First-principles data

compound, symmetry, system, functional, remark, surface energy [J/m2]
Ti2W2CN, I-4m2, "(100) surface, 4.2 Å film", vdW-DF, doubtful: it includes the strain energy of another functional's geometry, 2.0
lanthanum scandium nickel phosphide LaScNiP₂, "P6₃mc, #186", "(10-10) facet, slab thickness = 13.8 Å", MACE-MPA-0 (machine-learned potential), -, 1.6
Sn₃SeTe₂, "P-3m1, #164", "(11-20) facet, slab thickness = 6.5 Å", DFT (r2SCAN), -, 0.5
magnesium scandium selenide Mg₄ScSe₅, "I4/mmm, #139", "(100) facet, slab thickness = 7.7 Å", hybrid DFT (HSE06), doubtful: it includes the strain energy of another functional's geometry, 0.7